Calculated properties

r2SCAN predicts that Co$_2$As (dicobalt arsenide) (space group P$\bar{6}$2m, no. 189) has a crystallographic density D$_x$ of 8.81 g/cc, an E$_{hull}$ (compound itself excluded from the hull) of 133 meV/atom, a cohesion energy of 4.11 eV per atom and a density of states at the Fermi energy of 0.28 per eV per atom. As measured, Co2As (phase not stated) has a density of 8.28 g/cm³.